Computed values

WVZrSnS8 [P-1, no. 2]
functional: SevenNet-l3i5 (machine-learned potential)
remark: without LO-TO splitting
highest phonon wavenumber at q = 0 (without LO–TO splitting): 322 1/cm

MoN2 [P-6m2, no. 187], -3% biaxial strain in the (0001) plane
functional: r2SCAN meta-GGA
remark: without LO-TO splitting
highest phonon wavenumber at q = 0 (without LO–TO splitting): 1118 1/cm

Mg4AuGa [I422, no. 97], on the lattice of Mg4CuGa
functional: r2SCAN meta-GGA
remark: without LO-TO splitting
highest phonon wavenumber at q = 0 (without LO–TO splitting): 282 1/cm

Sr3Se2Te [P-3m1, no. 164]
functional: DFT-LDA
remark: without LO-TO splitting
highest phonon wavenumber at q = 0 (without LO–TO splitting): 180 1/cm

Mg3Zn2Te5 [I-4m2, no. 119], +0.75% uniaxial strain along [001]
functional: GGA-PBEsol
remark: without LO-TO splitting
highest phonon wavenumber at q = 0 (without LO–TO splitting): 295 1/cm

CoNi3Cu2Sn2 [Fmmm, no. 69], at 3 GPa
functional: r2SCAN meta-GGA
remark: without LO-TO splitting
highest phonon wavenumber at q = 0 (without LO–TO splitting): 277 1/cm

KRbLiVTe4 [I-4, no. 82]
functional: GGA-PBEsol
remark: without LO-TO splitting
highest phonon wavenumber at q = 0 (without LO–TO splitting): 322 1/cm

CaOBr [C2/m]
functional: HSE06+D3
remark: without LO-TO splitting
highest phonon wavenumber at q = 0 (without LO–TO splitting): 943 1/cm

Cu2ZnSnSe3Te [Cm, no. 8], +2.4% biaxial strain in the (001) plane, other dimensions held
functional: r2SCAN meta-GGA
remark: without LO-TO splitting
highest phonon wavenumber at q = 0 (without LO–TO splitting): 206 1/cm

Nb2Ni [I4/mcm]
functional: r2SCAN meta-GGA
remark: without LO-TO splitting
highest phonon wavenumber at q = 0 (without LO–TO splitting): 317 1/cm

YGaCO [R-3m, no. 166]
functional: HSE06 hybrid DFT
remark: without LO-TO splitting
highest phonon wavenumber at q = 0 (without LO–TO splitting): 671 1/cm

KNa2ZnH5 [Immm, no. 71], -1.5% biaxial strain in the (001) plane, other dimensions held
functional: r2SCAN+D3(BJ)-ATM
remark: without LO-TO splitting
highest phonon wavenumber at q = 0 (without LO–TO splitting): 1394 1/cm